WNiB₂ in Amm2, no. 38 / r2SCAN meta-GGA / magnetic moment: 0.0 μB per atom
PNF₂ in Cmc2₁, no. 36 / optB86b-vdW / magnetic moment: 0.0 μB per atom
LiIn₂PS₂ in I4̄m2, no. 119 / r2SCAN+rVV10 / magnetic moment: 0.0 μB per atom
Sc₃MoN₄ in P2/c, no. 13 / r2SCAN meta-GGA / magnetic moment: 0.0 μB per atom